Simulation summary

| Compound | Space group | Case | Functional | Density of states within about 0.4 eV of the Fermi level [states/eV per atom] |
|---|---|---|---|---|
| Hf₄VC₅ | R3̄m, No. 166 | neutral C vacancy defect (Va_C) (site 2 of 3), 30-atom simulation cell | vdW-DF2 | 0.226 |